Calculated properties

At the r²SCAN level, intermetallic Ni3Cu3Sn2 [P-6m2] (under +4.5% shear between [11-20] and [1-100]) shows an electronic DOS in a window of about ±0.2 eV centered on the Fermi energy of 0.490 states/eV per atom.